Simulation summary

1. aqueous [Cu(NH2OH)2(H2O)]⁺, T-shaped, singlet, ligand bound by 2 amine N, protonated at O on N ×2; ligand, in any protonation state: hydroxylamine: B3LYP-D4/C-PCM with no outer waters shortest bond length from Cu to the ligand's amine N 1.948 Å, longest bond length from Cu to the ligand's amine N 1.956 Å, distance between copper and the coordinated water oxygen 2.464 Å